First-principles data

Compound & Space group & Case & Method & Average carrier speed at the Fermi level [×10⁵ m/s] \\
\hline
LuPdGe & Imm2 & r²SCAN geometry, a < c < b setting & LAK & 5.25 \\